Simulation summary

Na3SbTe3 [P213, cubic], neutral antimony vacancy by r²SCAN+rVV10 → total magnetic moment change ΔM upon vacancy formation 1 Bohr magnetons
ZrGe2O6 [Pbcn, orthorhombic], neutral oxygen vacancy by r2SCAN → total magnetic moment change ΔM upon vacancy formation 0.00 Bohr magnetons
Ag2HgGeSe2S2 [C2, monoclinic], neutral silver vacancy by r2SCAN → total magnetic moment change ΔM upon vacancy formation 0.00 Bohr magnetons
NaCaFeReO6 [P21, monoclinic], neutral oxygen vacancy by r2SCAN → total magnetic moment change ΔM upon vacancy formation -2 Bohr magnetons
Sr2Bi2O5 [Pnma, orthorhombic], neutral oxygen vacancy by r2SCAN → total magnetic moment change ΔM upon vacancy formation 0.00 Bohr magnetons
Sr2CaAg [Pnma], neutral Sr vacancy by r2SCAN → total magnetic moment change ΔM upon vacancy formation 0.00 Bohr magnetons
Sc3InO2 [Pmmn, orthorhombic], neutral oxygen vacancy by r2SCAN → total magnetic moment change ΔM upon vacancy formation 0.00 Bohr magnetons
Fe3Ni2 [P4/mmm, tetragonal], neutral iron vacancy by r2SCAN → total magnetic moment change ΔM upon vacancy formation -2.08 Bohr magnetons
PrSnH [Cmcm, orthorhombic], neutral praseodymium vacancy by r2SCAN (remark: 4f moments left out) → total magnetic moment change ΔM upon vacancy formation 0.00 Bohr magnetons
CdBeSe2 [Pna21, orthorhombic], neutral cadmium vacancy by r²SCAN+rVV10 → total magnetic moment change ΔM upon vacancy formation 0.00 Bohr magnetons
IrTaO4 [Cmmm], neutral O vacancy by r2SCAN → total magnetic moment change ΔM upon vacancy formation 0.00 Bohr magnetons
Ba2ZnTeO6 [Fm-3m, cubic], neutral oxygen vacancy by HSE06 → total magnetic moment change ΔM upon vacancy formation 0.00 Bohr magnetons
KSnSb [P63mc, hexagonal], neutral tin vacancy by r²SCAN+rVV10 → total magnetic moment change ΔM upon vacancy formation 1.24 Bohr magnetons
Sc2Zr3N4 [P-3m1], neutral N vacancy by r2SCAN → total magnetic moment change ΔM upon vacancy formation -3.09 Bohr magnetons
Sr2GeSe4 [Ama2], neutral Se vacancy by r²SCAN+rVV10 → total magnetic moment change ΔM upon vacancy formation 0.00 Bohr magnetons
Cd2ZnSe3 [Imm2, orthorhombic], neutral cadmium vacancy by r²SCAN+rVV10 → total magnetic moment change ΔM upon vacancy formation 0.00 Bohr magnetons
V3Si2O8 [Cmce], neutral Si vacancy by r2SCAN → total magnetic moment change ΔM upon vacancy formation 1.97 Bohr magnetons
LiBiSiO4 [Pna21, orthorhombic], neutral silicon vacancy by r2SCAN → total magnetic moment change ΔM upon vacancy formation 0.00 Bohr magnetons
Rb2Pb2Se3 [C2/c, monoclinic], neutral selenium vacancy by r²SCAN+rVV10 → total magnetic moment change ΔM upon vacancy formation 0.00 Bohr magnetons
Ca7Ga3N2 [Cmmm], neutral N vacancy by r2SCAN → total magnetic moment change ΔM upon vacancy formation 0.00 Bohr magnetons
Cd2Zn2TeSe3 [C2], neutral Zn vacancy by r²SCAN+rVV10 → total magnetic moment change ΔM upon vacancy formation 0.00 Bohr magnetons
VCr2C2 [Cmcm, orthorhombic], neutral carbon vacancy by r2SCAN → total magnetic moment change ΔM upon vacancy formation 0.01 Bohr magnetons
Ni3O4 [Fd-3m], neutral O vacancy by r2SCAN → total magnetic moment change ΔM upon vacancy formation 0.00 Bohr magnetons
Mg2HgTe3 [Cc, monoclinic], neutral magnesium vacancy by r²SCAN+rVV10 → total magnetic moment change ΔM upon vacancy formation 0.00 Bohr magnetons
Cu2CdSiSe4 [I-42m, tetragonal], neutral copper vacancy by r2SCAN → total magnetic moment change ΔM upon vacancy formation 0.00 Bohr magnetons
La2GaTe [R-3m, rhombohedral], neutral tellurium vacancy by r²SCAN+rVV10 → total magnetic moment change ΔM upon vacancy formation 0.00 Bohr magnetons
K2AuSb [Cmcm], neutral K vacancy by r2SCAN → total magnetic moment change ΔM upon vacancy formation 0.00 Bohr magnetons
Sb2TeSe2 [R-3m, rhombohedral], neutral antimony vacancy by r²SCAN+rVV10 → total magnetic moment change ΔM upon vacancy formation 0.00 Bohr magnetons
ZrTi4N [C2/c, monoclinic], neutral nitrogen vacancy by r2SCAN → total magnetic moment change ΔM upon vacancy formation 0.00 Bohr magnetons
Hf2GaC [P63/mmc, hexagonal], neutral gallium vacancy by r2SCAN → total magnetic moment change ΔM upon vacancy formation 0.00 Bohr magnetons
TiVO3 [R-3], neutral O vacancy by r2SCAN → total magnetic moment change ΔM upon vacancy formation 0.00 Bohr magnetons
Ni-diopside (CaNiSi2O6), neutral nickel vacancy by r²SCAN+U → total magnetic moment change ΔM upon vacancy formation 4 Bohr magnetons